When an isolated pair of neutral H and Ca atoms (lowest electronic state found, positive if the Ca end is positive) is calculated with scalar-relativistic r2SCAN, the permanent dipole moment (PDM) at R = 0.05 Å is 0.41 D, the permanent dipole moment (PDM) at R = 0.07 Å is 0.62 D, the permanent dipole moment (PDM) at R = 0.1 Å is 0.73 D, the permanent dipole moment (PDM) at R = 0.125 Å is 0.44 D, the permanent dipole moment (PDM) at R = 0.15 Å is 0.90 D and the permanent dipole moment (PDM) at R = 0.2 Å is 0.82 D.
We ran harmonic transition-state theory on rev-vdW-DF2 on Rh(211): cyclo[CH(CH2CH3)CH2CH2CH2CH2]* → cyclo[C(CH2CH3)CH2CH2CH2CH2]* + H* (remark: this method missed its lab check on barriers) and found that its log10 of the forward rate coefficient in s⁻¹ at 200 °C is 8.4, its log10 of the forward rate coefficient in s⁻¹ at 300 °C is 9.1, its log10 of the forward rate coefficient in s⁻¹ at 400 °C is 9.5, its log10 of the reverse rate coefficient in s⁻¹ per surface site at 300 °C, for unit coverages of the reacting species is 6.0 and its log10 of the reactive sticking coefficient at 300 °C is -0.1.
We ran r2SCAN-D4//ωB97X-D3(BJ) on the gas-phase formation of In(SiH3)Cl2 and SiH3Cl from InCl3 and Si2H6 by silylation (remark: not checked against measurements) and found that its enthalpy of reaction at 298 K is -33.7 kJ/mol.
When gaseous Sb(SH)3 (name: tris(sulfanyl)antimony) is calculated with B2GP-PLYP-D3(BJ)//ωB97X-D3(BJ) (remark: not checked against measurements), the vertical ionization potential is 9.04 eV, the adiabatic ionization energy is 8.63 eV, the vertical electron affinity is 0.07 eV, the adiabatic electron affinity is 1.13 eV and the anion vertical detachment energy is 2.61 eV.
When Sb adatom on free-standing graphene with a 21.8° tilt grain boundary of pentagon-heptagon pairs is calculated with rev-vdW-DF2 on r2SCAN+rVV10 geometries (remark: not checked against measurements; assumes that the spin changes freely), the activation energy for penetration of the sheet from the site where it lands is 7.52 eV.
We ran ωB97M-V//r2SCAN+rVV10 on ZnEt2 adsorbed on bare amorphous InGaZnO4 (coverage 0.86 per nm², reacted: split into ZnC2H5 (on O) and C2H5 (on In), 1 Zn-C bond opened) (remark: not checked against measurements; one small patch, and a learned potential made the glass; other products may be lower) and found that its energy change on reactive adsorption of the gas-phase molecule (negative if exothermic) is -2.77 eV.
We ran HSE06 on r2SCAN geometries on an O atom (neighbours Ga at 1.90 Å (which has 5 O), Ga at 1.96 Å (5 O), Zn at 2.03 Å (4 O), Zn at 2.12 Å (5 O); 2.67 Å from the defect) at interstitial H (charge 0; as H on metal; nearest metals Zn at 1.6 Å, Ga at 2.5 Å, Zn at 2.8 Å, Ga at 3.0 Å and In at 3.2 Å) in a-In–Ga–Zn–O with cation ratio In:Ga:Zn = 1:3:2 (remark: a learned potential made the glass; the structure isn't a minimum in HSE06; this form is never the stable one in HSE06) and found that its ¹⁷O isotropic hfcc is -29.0 MHz, its ¹⁷O HFC tensor principal value of least magnitude is -13.2 MHz, its principal value of A(¹⁷O) with the second-largest magnitude is -13.3 MHz and its principal ¹⁷O HFCC (largest in magnitude) is -60.5 MHz.
We ran LAK on BaPb3-type yttrium trialuminide (r2SCAN structure) and found that its G/A (ballistic) across (0001) is 0.402 ×10¹⁵ S/m², its G/A (ballistic) across (10-10) is 0.372 ×10¹⁵ S/m², its G/A (ballistic) across (11-20) is 0.378 ×10¹⁵ S/m² and its G/A (ballistic) across (10-11) is 0.380 ×10¹⁵ S/m².
When substitutional N on the O site in the W(001)/orthorhombic Hf0.5Zr0.5O2/W(001) stack (1.8 Å from the electrode's outer plane at interface 2, at a site bonded to 1 W + 2 Zr, 7.5×10¹³ per cm²) is calculated with HSE (remark: one site in one model; not checked against measurements), the defect formation energy at the electrode Fermi level, referenced to N2 and O2 molecules is 2.83 eV.
We ran r2SCAN with HSE06 band edges on the point defect Ta_C in 3C-silicon carbide (remark: spin-orbit coupling matters here, and is left out; less sure for a partly filled d or f shell; a charge may not be stable) and found that its (1+/2+) charge transition level above the VBM is 0.92 eV and its (1+/2+) charge transition level below the CBM is 1.31 eV.
We ran ωB97M-V//ωB97X-D3(BJ) on the gas-phase dissociation SrMe⁻ → Sr + CH3⁻ (remark: not checked against measurements) and found that its reaction energy for dissociation at 0 K is 2.17 eV.
We ran RPBE-D3//r2SCAN+rVV10 on ZnEt2 adsorbed on Ge(100)-(2×1), with one Cl on each dimer atom (coverage 0.78 per nm², reacted: split into ZnC2H5Cl (with Cl from the surface, unbound) and C2H5 (on Ge), 1 Zn-C bond opened) (remark: not checked against measurements; other products may be lower) and found that its energy change on reactive adsorption of the gas-phase molecule (negative if exothermic) is -1.32 eV.
We ran transition-state theory on optB88-vdW//r2SCAN+rVV10 on the reaction Mo(CO)6 → Mo(CO)5* + CO* at a full inhibitor layer of trimethoxy(propyl)silane (bound by Si(nPr)(OMe)3 → SiC5H13O2* + CH2O* + ½ H2; 2.0 per nm²) on bare W(110) (1.48 nm² cell, gas at 10 Pa) (remark: not checked against measurements; a higher saddle may lie on the way; the inhibitors move aside, over an unknown barrier; with estimated vibrations) and found that its log10(forward TOF / s⁻¹) at 250 °C, without the back reaction is 4.2.
We ran r2SCAN+rVV10 on an unsupported 12-cation-layer (101) slab cleaved from ferroelectric o-ZrO2 (Pca21) (polar axis c, with 1 × (OH⁻ added on the positive face and H⁺ added on the negative face) per 37 Å² cell) (remark: not checked against measurements) and found that its average bond length of 2-fold coordinated O at the positive polar surface is 2.03 Å, its mean QTAIM charge of O with 2 nearest-neighbour cations at the polarisation's positive face is -1.28 e, its average bond length of 3-fold coordinated O at the positive polar surface is 2.18 Å, its mean QTAIM charge of O with 3 nearest-neighbour cations at the polarisation's positive face is -1.33 e, its mean metal–OH distance for OH bonded to 2 metal atoms at the positive polar face is 2.23 Å and its mean Bader charge of μ_2-OH on the face at the positive end of the polarization is -0.71 e.
When Ti(NH)Cl3(ads) → TiCl3(ads) + NH(ads) on mixed-terminated (N/Ti) TiN(100) is calculated with harmonic transition-state theory on rev-vdW-DF2 (remark: this method missed its lab check on barriers), the log10 of the forward rate coefficient in s⁻¹ at 200 °C is -13.6, the log10 of the forward rate coefficient in s⁻¹ at 300 °C is -9.0, the log10 of the forward rate coefficient in s⁻¹ at 400 °C is -5.7 and the log10 of the reverse rate coefficient in s⁻¹ per surface site at 300 °C, for unit coverages of the reacting species is 7.3.
When Al(dmap)(CH3)2 adsorbed on Al/Ni-terminated NiAl(110) (dmap: 1-dimethylamino-2-propoxide) is calculated with rev-vdW-DF2, the change in zero-point energy upon adsorption is 0 eV, the Bader charge on the adsorbate (net) is -0.32 e, the ΔΦ_ads at an area of 1.64 nm² per adsorbate is -0.74 eV and the ω_max of the adsorbate (harmonic) is 3026 1/cm.
When the reaction MoHCp(CO)3* → MoH(CO)3* + (Cp)* on Mo(110) is calculated with optB88-vdW//rev-vdW-DF2 (remark: the same calculation in rev-vdW-DF2 missed its lab check; it probably has a faster way to split; only an estimate, as no saddle converged; further bonds break past the saddle), the barrier height from the adsorbed reactant to the transition state is 2.41 eV and the apparent activation barrier, referenced to the gas-phase reactant is -2.82 eV.
When a free-standing (001) slab of tetragonal (P42/nmc) HfO2 with 6 cation layers (indexed on a 3.6 × 3.6 × 5.2 Å cell, with 2 H2O taken up on each face per 25 Å² cell) is calculated with HSE06 on r2SCAN+rVV10 geometries (remark: the same calculation in r2SCAN+rVV10 missed its lab check; the film left that phase as it relaxed, and what it became depends on the search), the adsorption energy per H2O relative to the bare film (negative if favorable) is -1.366 eV.
When an In atom (bonded to 5 O; 3.44 Å from the defect) at an O vacancy holding one H (charge +1; as H on metal; the missing O was bonded to 3 In; nearest metals In at 2.1 Å, In at 2.3 Å, In at 2.5 Å, In at 3.1 Å and In at 3.2 Å) in amorphous InZnO_x (In/Zn = 5/1) is calculated with r²SCAN (remark: such values missed their lab check, which had only other elements; a learned potential made the glass), the ¹¹⁵In quadrupolar coupling constant C_Q is -240 MHz and the asymmetry η_Q of the quadrupole coupling tensor is 0.28.
When a surface Ru atom (bonded to H and 9 Ru; 1.2 Å below the adsorbate-free surface's top heavy atom; one of 2 alike) beside reacted SiH3(NMe2) (split into C2H7NSi (on Ru) and 2 × H (on Ru)) on Ru(0001) with one hcp-bound O atom per four top-layer Ru atoms (2×2 periodicity) (coverage 0.99 per nm²) is calculated with r2SCAN on r2SCAN+rVV10 geometries (remark: other products may be lower), the Bader charge on Ru in the ground state is 0.04 e and the q_Bader(Ru) with the core hole (hole charge included) is -0.26 e.
We ran r²SCAN on an O atom (bonded to 1 Ga and 3 Zn; 3.69 Å from the defect) at an O vacancy holding one H (charge +1; as H on metal; the missing O was bonded to 1 Ga and 2 Zn; nearest metals Ga at 1.8 Å, Zn at 1.9 Å, Zn at 2.3 Å, Zn at 2.6 Å and Ga at 3.3 Å) in amorphous In-Ga-Zn oxide (In:Ga:Zn = 1:3:6) (remark: not checked against measurements; a learned potential made the glass; without the cell's charged background, about 0.2 eV higher per unit of positive charge; with the core hole its sign may differ) and found that its initial-state O 1s core-level binding energy shift relative to the O average in the defect-free film is 0.03 eV and its defect-induced initial-state shift in the O 1s binding energy of the same atom is 0.20 eV.
When WCl6 on an amorphous SiO2 film surface with [OH] = 4.1 nm⁻² (coverage 0.69 per nm², intact) is calculated with rev-vdW-DF2//r2SCAN+rVV10 (remark: the same calculation in r2SCAN+rVV10 missed its lab check; one small patch, and a learned potential made the glass; the surface is metastable, as it has a lower form), the adsorption energy, defined as E(adsorbate/surface) − E(surface) − E(free adsorbate) is -0.72 eV.
We ran RPBE//rev-vdW-DF2 on an adlayer of Cp on Si-terminated C49-TiSi2(021) (axes a < c < b) (1.36 nm² cell) (remark: not checked against measurements) and found that its integral formation energy per adsorbate at 0.7 nm⁻², CH4(g)/H2(g) references is 6.79 eV, its integral formation energy per adsorbate at 1.5 nm⁻², CH4(g)/H2(g) references is 6.82 eV, its integral formation energy per adsorbate at 2.2 nm⁻², CH4(g)/H2(g) references is 6.93 eV, its integral formation energy per adsorbate at 2.9 nm⁻², CH4(g)/H2(g) references is 6.95 eV, its integral formation energy per adsorbate at 4.4 nm⁻², CH4(g)/H2(g) references is 7.25 eV and its integral formation energy per adsorbate at 5.2 nm⁻², CH4(g)/H2(g) references is 7.57 eV.
When the gas-phase dissociative ionization e⁻ + GaMe2(hfac) → GaMe2⁺ + hfac + 2 e⁻ (hfac: hexafluoroacetylacetonato) is calculated with r2SCAN-D4//ωB97X-D3(BJ) (remark: not checked against measurements), the minimum energy thermochemically required for the reaction at 0 K is 10.85 eV.